Calculated properties

formula; case; theory; remark; lg(k_f/s⁻¹), ZPE-corrected, at 125 °C; lg(k_f/s⁻¹), ZPE-corrected, at 400 °C; zero-point-corrected log10 of the reverse reaction rate in s⁻¹ at 125 °C; zero-point-corrected log10 of the reverse reaction rate in s⁻¹ at 400 °C
a regular O atom near the interface of amorphous Al2O3 on ZnO(11-20); 2.1 Å into the amorphous Al2O3 from interface 1, total charge +1, reaction: O-H → H on another O, sought towards the channel's middle; HISS + transition-state theory with a kT/h prefactor; "one path at one site in one model; the bonds that change differ from those named; not checked against measurements"; -5.5; 2.2; -8.0; 0.8
a Si dangling bond (backed by two C and one N) near the interface of nitrided SiO2 on 4H-SiC(11-20); 0.6 Å into the 4H-SiC from interface 1, total charge +1, reaction: Si-H + H on an anion → bare Si + H2; r2SCAN + transition-state theory with a kT/h prefactor; "one path at one site in one model; the same calculation in HSE06 missed its lab check"; -10.2; -0.5; 8.5; 10.5
N vacancy near the interface of Si3N4 on polar GaN surfaces; 1.2 Å into the amorphous Si3N4 from interface 1, the Ga face, (0001), of GaN against Si3N4, total charge +1, reaction: the N vacancy + H2 → 2 H on its cations; HSE06 + transition-state theory with a kT/h prefactor; "one path at one site in one model; not checked against measurements"; 7.1; 9.7; -15.8; -3.9
dangling bond on a silicon atom with two Si and one O nearest neighbors, in the vicinity of the Al2O3/Si(001) interface; 0.6 Å into the Si from interface 2, the lower (001) face of Si against Al2O3, total charge 0, reaction: Si-H → bare Si + H in a nearby bond; HISS + transition-state theory with a kT/h prefactor; "one path at one site in one model; the same calculation in HSE06 missed its lab check"; -23.8; -8.6; 4.3; 8.1